DFT results

Calculations on C15H14BrNO (P-1) with r2SCAN + spin-orbit coupling yield a SOC-induced valence-band spin splitting of 0.00 meV, a VB spin-splitting coefficient α of 0.00 eV Å, a spin splitting of the conduction band of 0.00 meV and a spin-splitting coefficient α_CB of 0.00 eV Å.